Simulation summary

compound & theory & remark & electron barrier [eV] & hole barrier [eV] \\
\hline
cubic SrMg(110)/cubic MgAl2O4(110) stack & r2SCAN+rVV10 with HSE06 band edges & this method failed a lab check: a barrier's change between two metals on one substrate & 2.28 & 4.99 \\
TiGe2 on InP(001) & r2SCAN with HSE06 band edges & this method failed a lab check: a barrier's change between two contacts on one III–V crystal; this method failed a lab check: a barrier's change between two nitrides or other such compounds on Si or Ge & 0.314 & 1.02 \\
tetragonal MoSi2(001)/hexagonal Al4SiC4(10-10) stack & r2SCAN+rVV10 with HSE06 band edges & this method failed a lab check: a barrier's change between two metals on one substrate & 0.885 & 1.05 \\
Pm-3m YMg(100) on F-43m ZnS(100), fit 2 & r2SCAN+rVV10 with HSE06 band edges & this method failed a lab check: a barrier's change between two metals on one substrate & 1.02 & 2.39 \\
rutile-type RuO2(110)/cubic Li2Te(110) stack & r2SCAN+rVV10 with HSE06 band edges & this method failed a lab check: a barrier's change between two metals on one substrate & 2.72 & 0.198 \\
Si(110)/RuO2 interface & r2SCAN with HSE06 band edges & this method failed a lab check: a barrier's change between two nitrides or other such compounds on Si or Ge & -0.0798 & 1.20 \\
body-centered cubic V(100)/cubic BaZrO3(100) stack & r2SCAN+rVV10 with HSE06 band edges & this method failed a lab check: a barrier's change between two metals on one substrate & 1.08 & 3.60 \\
face-centered cubic Pt(100)/hexagonal YCuO2(11-22) stack & r2SCAN+rVV10 with HSE06 band edges & this method failed a lab check: a barrier's change between two metals on one substrate & 2.88 & 1.05 \\
cubic FeCo(110)/orthorhombic LaGaO3(100) stack & r2SCAN+rVV10 with HSE06 band edges & this method failed a lab check: a barrier's change between two metals on one substrate & 1.79 & 3.71 \\
face-centered cubic Au(111)/NaCl-type KI(100) stack & r2SCAN+rVV10 with HSE06 band edges & this method failed a lab check: a barrier's change between two metals on one substrate & 2.62 & 2.09 \\
C2/c Pd5B2(100) on P42/mnm SnO2(100), fit 2 & r2SCAN+rVV10 with HSE06 band edges & this method failed a lab check: a barrier's change between two metals on one substrate & -0.244 & 3.10 \\
AlB2-type ThNi2(0001)/cubic SrO(100) stack, lattice match 2 & r2SCAN+rVV10 with HSE06 band edges & this method failed a lab check: a barrier's change between two metals on one substrate & 1.73 & 3.04 \\
tetragonal ZrH2(112)/α-GaF3(01-12) stack & r2SCAN+rVV10 with HSE06 band edges & this method failed a lab check: a barrier's change between two metals on one substrate & 1.89 & 5.87 \\
Ga2AsP(001)/C49-TiSi2 interface & r2SCAN with HSE06 band edges & this method failed a lab check: a barrier's change between two contacts on one III–V crystal; this method failed a lab check: a barrier's change between two nitrides or other such compounds on Si or Ge & 1.23 & 0.579 \\
cubic ScAl3(100)/cubic NaBr(100) stack & r2SCAN+rVV10 with HSE06 band edges & this method failed a lab check: a barrier's change between two metals on one substrate & 0.817 & 4.52 \\
monoclinic TaTe2(20-1)/cubic Ca3SnO(100) stack & r2SCAN+rVV10 with HSE06 band edges & this method failed a lab check: a barrier's change between two metals on one substrate & 0.695 & -0.455 \\